DFT results

Cu Σ11(113) grain boundary with C at interstitial site 2 and C substituted at the loose site in a 4-fold supercell / r²SCAN (CP2K, on a learned potential's structure) / specific resistance 0.4553 fΩ m²
Σ3(111) GB in Ir with S segregated to the large-volume substitutional site in a 2-fold supercell / LDA (CP2K, on a learned potential's structure) / specific resistance 0.5974 fΩ m²
a (20-21) grain boundary in Ru with S in hole 1 and O in hole 2 / LDA (SIESTA, on a learned potential's structure, single-ζ) / specific resistance 0.8285 fΩ m²
a Σ11(332) grain boundary in Mo with O in hole 1 / LDA (CP2K, unrelaxed, basis: double-ζ polarised) / specific resistance 1.080 fΩ m²